Ga dangling bond with two As and one O back-bond near the Al$_2$O$_3$/cation-terminated In$_{0.5}$Ga$_{0.5}$As(001) interface, 0.5 Å into the In0.5Ga0.5As from interface 1, the upper cation-terminated (001) face of In0.5Ga0.5As against Al2O3, total charge 0, reaction: among the atoms of Ga-H + HCl, a step that breaks Cl-H and forms In-Cl, Al-O and H-H by r2SCAN (remark: one path at one site in one model; a more direct path may be much lower; the H2 is bound to the site; not checked against measurements) -> saddle-point energy measured from the neutral passivated site and a gas-phase HCl molecule at infinite separation -0.01 eV